## LaMg$_2$NbO$_6$ [Fm$\bar{3}$m]
HSE06@PBE results
remark: doubtful: the step to a band edge, which was taken from another method's bands, may not hold here
computed E$_g$: 1.57 eV

## Ge$_3$Si$_2$Sn [Imm2], [001] axis strained uniaxially by +0.5%
HSE06@PBE results
computed E$_g$: 0.84 eV

## Al$_3$As$_5$Ga$_3$Sb [P3m1], -1% isotropic strain within the (0001) plane
HSE06 results
computed E$_g$: 0.73 eV

## BaO$_3$PdSr [Imm2], at a pressure of 12 GPa
GGA-PBE results
computed E$_g$: 0.45 eV

## cadmium(II) sulfide (CdS) [P6$_3$/mmc]
GW (G0W0 from PBE) results
computed E$_g$: 1.16 eV
experiment: CdS (phase not stated): band gap 2.47 eV (hexagonal, 6mm symmetry)

## AgIO$_4$ [I$\bar{4}$2m], +2.4% isotropic strain within the (001) plane
HSE06@PBE results
computed E$_g$: 1.87 eV
experiment: unstrained AgIO4 (I41/a): band gap 1.69 eV (direct)

## lanthanum metaborate (LaB$_3$O$_6$) [C2]
HSE06 results
computed E$_g$: 6.75 eV

## N$_2$O$_7$Si [P6$_3$/m]
GGA-PBEsol results
computed E$_g$: 0.00 eV